{"compound": "zinc-blende SiGe", "system": "Sb incorporated on the Si sublattice paired with the Ge vacancy, chemically ordered alloy, total spin moment of 1 μ_B in the 0 charge state and 0 μ_B in the -1 charge state", "method": "DFT (r2SCAN)", "remark": "the same atoms are lower as another defect; may be a broken-symmetry spin state; it has rearranged away from the named sites; a lower electronic state was found; the carrier changes its orbital on the way; one vibration describes it poorly; from an extrapolated curve; such barriers missed their lab check, and real ones can be far lower", "classical capture barrier from the configuration-coordinate curves (hole capture at charge -1) [eV]": 1.36}
{"compound": "CoCp2 adsorbed on hydroxylated monoclinic HfO2(-111), with 2.3 terminal OH and 2.3 bridging OH per nm²", "system": "0.76 intact molecules per nm²", "method": "r2SCAN+rVV10", "shortest bond from adsorbate C to surface Hf [Å]": 2.69, "largest change in Co-C bond length on adsorption [Å]": 0.102, "largest change in C-C bond length on adsorption [Å]": 0.034}
{"compound": "a 6-atom Ta cluster on a free monolayer of MoS2, with one top S in 16 missing", "method": "r2SCAN+rVV10", "remark": "this method missed its lab check; reactions weren't searched for, so a lower one may exist", "energy of a form that breaks surface bonds, relative to the lowest intact form [eV]": -1.57}
{"compound": "Ir", "space_group": "Fm-3m", "system": "Mg on Ir's site", "method": "r2SCAN + defect scattering theory", "remark": "spin-orbit coupling would change it", "residual resistivity in the dilute limit [μΩ cm per at.%]": 3.83}
{"compound": "SiClOCH3(ads) → CH3O(ads) + SiCl(ads) on TaSi2(10-12) with Si termination", "method": "rev-vdW-DF2", "remark": "not checked against measurements", "reaction energy (each species adsorbed separately) [eV]": -0.47}
{"compound": "gas-phase reaction SiCl(CH3)3 + Si(CH3)(OSiH3)3 → Si(CH3)4 + SiCl(OSiH3)3", "system": "second reactant: a molecular model of a methyl; surface modeled: a low-k organosilicate", "method": "ωB97X-D3(BJ)", "remark": "another of the model's groups binds in the highest saddle, which may lie too low", "transition-state entropy at 298 K and 1 bar (relative to the separated reactants, singlet path, step 1 of 2) [J/(mol K)]": -189.5, "zero-point contribution to the transition-state enthalpy (relative to the separated reactants, singlet path, step 1 of 2) [kJ/mol]": 4.1}
{"compound": "hydroxylated α-Al2O3(0001), with 15.3 bridging OH per nm²", "system": "F atom (in F5Mo; bonded to Mo; accepting an H bond from O; one of 4 alike) of the adsorbed product of the step O-H* + MoF6 → O-MoF5* + HF, coverage 0.73 per nm²", "method": "PBEsol ΔSCF on r2SCAN+rVV10 geometries", "remark": "not checked against measurements; the product may have lower forms; less sure, as electrons probably drifted into a level that the hole pulls down", "core-level F 1s binding-energy shift (relative to F bonded to Mo in gaseous MoF6) [eV]": -3.28}
{"compound": "initially bare Ru(0001), after adsorbing 11.9 O per nm²", "system": "reaction H2O(g) → O(surface) + H2(g), 0.76 nm² cell", "method": "RPBE//r2SCAN+rVV10", "remark": "r2SCAN+rVV10 missed its lab check", "mean reaction energy (from zero up to this coverage) [eV]": 0.32}